Simulation summary

According to r2SCAN+rVV10, a surface N atom (bonded to 2 H and 2 Si; donating an H bond to Br; 0.8 Å below the adsorbate-free surface's top heavy atom) beside reacted HBr (split into Br (with no bond to the surface) and H (on N)) on amorphous Si₃N₄ surface bearing 4.3 F nm⁻² and 4.3 NH nm⁻² (adsorbate coverage of 0.86 per nm²) (remark: one small patch, and a learned potential made the glass; the surface is metastable, as it has a lower form; other products may be lower) has a shortest N–H bond of 1.02 angstrom, a longest N–H bond of 1.10 angstrom, a shortest N–Si bond of 1.82 angstrom, a longest N–Si bond of 1.84 angstrom and a donated H-bond length (H···Br) of 1.98 angstrom.
At the r2SCAN+rVV10 level, an N atom (in H3N2; bonded to 2 H and N, and to Ga of the surface) of the adsorbed product of the step N2H4 → NHNH2* + H* (N2H4 dissociates at a bond to H) on pristine GaAs(110) (adsorbate coverage of 0.74 per nm²) (remark: the product may have lower forms) shows a shortest N–H bond of 1.02 angstrom, a longest N–H bond of 1.03 angstrom, a bond distance R(N–N) of 1.47 angstrom, a N–Ga bond length to the surface of 2.20 angstrom and a Δz above the uppermost heavy atom of the adsorbate-free surface of 1.1 angstrom.
According to r2SCAN+rVV10, a surface N atom (bonded to 3 H and Al; donating an H bond to N, donating an H bond to O; 0.1 Å above the adsorbate-free surface's top heavy atom) beside reacted acetic acid (split into C2H3O2 (with no bond to the surface) and H (on N)) on AlN(101̄0) with one NH₂ on each surface Al atom and one H on each surface N atom (adsorbate coverage of 1.08 per nm²) (remark: other products may be lower) has a shortest N–H bond of 1.02 angstrom, a longest N–H bond of 1.05 angstrom, a bond distance R(N–Al) of 1.91 angstrom, a donated H-bond length (H···N) of 1.91 angstrom and a donated H-bond length (H···O) of 1.67 angstrom.